{"formula": "Pm-3m SrTl(110) grown on Pm-3m SrHg(110)", "xc": "r2SCAN+rVV10", "ideal work of separation (W_sep) [J/m^2]": 1.39, "shortest distance across the interface [Å]": 3.44, "junction contact potential [eV]": 0.232}